Simulation summary

Task: estimate the DFT (PBEsol) result for BaSr2Hg4 (Immm).
Answer: cell volume per atom 31.6 Å³/atom